Calculated properties

* monoclinic KAuI$_4$ (potassium tetraiodoaurate(III)) [P2$_1$/c, #14], (001)-oriented surface, thickness t = 6.8 Å: PET-OMAD-S (machine-learned potential) surface energy 0.09 J/m²